{"formula": "NbFeB₄", "sg": "P6/mmm", "case": "Ru_{Fe} center, 1 in every 4 substituted", "xc": "DFT-PBEsol", "electronic DOS in a window of about ±0.4 eV centered on the Fermi energy [states/eV per atom]": 0.375}